amorphous SiO2 with 4.1 OH per 100 Å² of surface, reaction C8H11O2Si* + H2O → C8H12O3Si + H* at a full inhibitor layer of trimethoxy(phenyl)silane (bound by SiPh(OMe)3 + H* → SiC8H11O2* + CH4O; 2.1 per nm²), 1.45 nm² cell, gas at 10 Pa
functional: transition-state theory on optB88-vdW//r2SCAN+rVV10
remark: r2SCAN+rVV10 missed its lab check on layers' densities and losses; a higher saddle may lie on the way; one patch of a glass that a learned potential made; the slab has a lower form
Arrhenius activation energy Ea with the adsorbed state as initial state, T = 250 °C: 1.59 eV
decadic logarithm of the rate coefficient in s⁻¹ for reaction out of the adsorbed state at 250 °C: -3.3
log10 of the rate constant of the reverse reaction in s⁻¹ at 250 °C: 2.5
log10 of the probability of reaction per gas-surface collision at 250 °C: -13.6

W(110) (clean surface), reaction [C2H5S]* + HfCl4 → Cl* + [C2H5S]HfCl3* at a full inhibitor layer of ethanethiol (bound by EtSH → C2H5S* + ½ H2; 6.1 per nm²), less one molecule per cell,, 1.48 nm² cell, gas at 10 Pa
functional: transition-state theory on optB88-vdW//r2SCAN+rVV10
remark: not checked against measurements; from a constrained structure, not a true saddle; the top may be a constrained point on the way into the layer; with estimated vibrations
decadic logarithm of the rate coefficient in s⁻¹ for reaction out of the adsorbed state at 250 °C: 6.9

wurtzite-type CoO(0001) surface with a bridging OH coverage of 5.7 nm⁻² (model of the native oxide of Co), MoCl5 adsorbed on a full inhibitor layer of 3-hexyne (bound by hexyne + H* → C6H11*; 2.8 per nm²), less one molecule per cell,, 1.40 nm² cell
functional: HSE06-D3(BJ)//r2SCAN+rVV10
remark: not checked against measurements; includes a rearrangement of the surface
adsorption energy of the intact molecule, negative when bound: -2.50 eV

amorphous HfO2 with 6.7 OH per 100 Å² of surface, reaction O-[C3H9Si]* + Hf(NO3)4 → O-Hf(NO3)3* + [C3H9Si]NO3 at a full inhibitor layer of (dimethylamino)trimethylsilane (bound by SiMe3(NMe2) + H* → SiC3H9* + C2H7N; 2.5 per nm²), 1.19 nm² cell
functional: r2SCAN+rVV10
remark: one patch of a glass that a learned potential made
Bader net atomic charge of the reacting Si at the saddle point: 2.89 e
Bader net atomic charge of the reacting Hf at the saddle point: 2.68 e

Si(100)-2×1:H, with a single H on every dimer atom, reaction MoO2(acac)2 → MoO2(acac)* + acac* (opening one of the surface's Si-Si bonds; MoO2(acac)2 = bis(acetylacetonato)dioxomolybdenum), 2.36 nm² cell
functional: HSE06-D3(BJ)//r2SCAN+rVV10
remark: not checked against measurements
reaction energy from the separated reactants to the adsorbed products: -0.96 eV

bare Ru(0001), bis(cyclopentadienyl)dimethylhafnium adsorbed on a full inhibitor layer of butanethiol (bound by BuSH → C4H9S* + ½ H2; 5.7 per nm²), 1.57 nm² cell
functional: transition-state theory on r2SCAN+rVV10
remark: not checked against measurements; with estimated vibrations
log10 of the molecular desorption rate constant in s⁻¹ at 150 °C: 12.5

Cu(111) (clean surface), reaction RuCpEt(CO)2 → Ru(C5H5)Et(CO)* + CO* (RuCpEt(CO)2 = dicarbonyl(cyclopentadienyl)(ethyl)ruthenium) at a full inhibitor layer of aniline (bound by aniline → C6H6N* + ½ H2; 5.4 per nm²), 1.48 nm² cell
functional: optB88-vdW//r2SCAN+rVV10
remark: not checked against measurements; a structure isn't fully relaxed; a surface atom is drawn up, over an unknown barrier; from a constrained structure, not a true saddle; its electronic state is in doubt
apparent barrier (transition state vs. separated reactants): 2.12 eV
surface reaction barrier starting from the adsorbed state: 2.74 eV
ΔE‡ shift of the TS level by the inhibitor (inhibited − uninhibited, best site on each): 2.35 eV

bare TiN(100) surface, reaction Ru(tmm)(CO)3 → Ru(tmm)(CO)2* + CO* (Ru(tmm)(CO)3 = tricarbonyl(trimethylenemethane)ruthenium) at a full inhibitor layer of isopropanol (bound by iPrOH → C3H7O* + ½ H2; 5.0 per nm²), 1.78 nm² cell, gas at 10 Pa
functional: transition-state theory on optB88-vdW//r2SCAN+rVV10
remark: not checked against measurements; with estimated vibrations
Arrhenius activation energy Ea with the adsorbed state as initial state, T = 250 °C: 2.19 eV
decadic logarithm of the rate coefficient in s⁻¹ for reaction out of the adsorbed state at 250 °C: -9.8
log10 of the rate constant of the reverse reaction in s⁻¹ at 250 °C: 0.2
log10(forward TOF / s⁻¹) at 250 °C, without the back reaction: -18.8

Mo(110) (clean surface), reaction [C4H9S]* + ZnEt2 → Et* + [C4H9S]ZnEt* (ZnEt2 = diethylzinc) at a full inhibitor layer of butanethiol (bound by BuSH → C4H9S* + ½ H2; 5.9 per nm²), less one molecule per cell,, 1.54 nm² cell, gas at 10 Pa
functional: transition-state theory on optB88-vdW//r2SCAN+rVV10
remark: not checked against measurements; from a constrained structure, not a true saddle; the top may be a constrained point on the way into the layer; with estimated vibrations
decadic logarithm of the rate coefficient in s⁻¹ for reaction out of the adsorbed state at 250 °C: 7.6

amorphous RuO2 film on Ru(0001) bearing 3.8 OH/nm² (model of the native oxide on Ru), reaction C3H9OSi* + H2 → C3H10OSi + H* at a full inhibitor layer of (dimethylamino)trimethylsilane (bound by SiMe3(NMe2) + H* → SiC3H9* + C2H7N; 2.5 per nm²), 1.57 nm² cell, gas at 10 Pa
functional: transition-state theory on optB88-vdW//r2SCAN+rVV10
remark: r2SCAN+rVV10 missed its lab check on layers' densities and losses; an unconfirmed saddle; its electronic state is in doubt; one patch of a glass that a learned potential made; the loss may only thin the layer; the saddle covers only part of the step; the top comes before the co-reactant splits; with estimated vibrations
log10 of the site-normalized net reaction rate in s⁻¹ at 150 °C, with competing channels neglected: -3.3
log10 of the site-normalized net reaction rate in s⁻¹ at 250 °C, with competing channels neglected: -1.0
log10 of the site-normalized net reaction rate in s⁻¹ at 350 °C, with competing channels neglected: 0.3
log10 of the site-normalized net reaction rate in s⁻¹ at 450 °C, with competing channels neglected: 1.1

bare NiAl(110) surface, reaction Ru(EtCp)2 → C14H17Ru* + H* (by C-H scission; Ru(EtCp)2 = bis(ethylcyclopentadienyl)ruthenium) at a full inhibitor layer of butanethiol (bound by BuSH → C4H9S* + ½ H2; 6.5 per nm²), less one molecule per cell,, 0.92 nm² cell
functional: r2SCAN+rVV10
remark: the reference layer relaxed to a lower form
C–H distance between the reacting atoms in the transition state: 1.86 Å
H–Al distance between the reacting atoms in the transition state: 1.92 Å
C–Al distance between the reacting atoms in the transition state: 2.64 Å

Pt(111) (clean surface), reaction Ru(cymene)(chd) → C16H21Ru* + H* (by C-H scission; Ru(cymene)(chd) = (1,3-cyclohexadiene)(p-cymene)ruthenium), 1.07 nm² cell
functional: rev-vdW-DF2//r2SCAN+rVV10
remark: r2SCAN+rVV10 missed its lab check on barriers; a higher saddle may lie on the way; crowded by its periodic images; its electronic state is in doubt
apparent barrier (transition state vs. separated reactants): -1.77 eV